Simulation summary

Q: What does r²SCAN+SOC give for HfCu3S4 in P-43m (remark: doubtful: the average over energy may be far from the value at the Fermi level itself, and can even change the other way)?
A: The density of states within about 0.2 eV of the Fermi energy is 0.994 states/eV per atom.